Calculated properties

transition-state theory on r²SCAN+rVV10 run on clean Ru(0001), HfCl4 adsorbed on a full inhibitor layer of trimethylamine (bound by NMe3 → C3H8N* + ½ H2; 3.2 per nm²), less one molecule per cell,, 1.57 nm² cell, gas at 10 Pa (remark: not checked against measurements; with estimated vibrations) finished: log10 of the equilibrium fractional coverage by the intact molecule, ignoring reactions (250 °C) = 0.0